First-principles data

We ran LAK on r²SCAN geometries on an H atom (of a hydroxyl; nearest O at 1.001 and 1.71 Å; its O has Zn at 2.00 Å (which has 5 O), Zn at 2.05 Å (4 O), In at 2.21 Å (5 O)) at interstitial H (charge +1; as a hydroxyl; nearest metals Zn at 2.4 Å, Zn at 2.4 Å, In at 2.5 Å, Ga at 2.6 Å and Ga at 2.9 Å) in a-InGaZnO4 cooled at a rate of 3 × 10¹² K/s (remark: such values missed their lab check, which had only other elements; a learned potential made the glass; includes a lasting rearrangement of the glass) and found that its ²H quadrupolar coupling constant (C_Q) is 0.187 MHz and its ηQ is 0.08.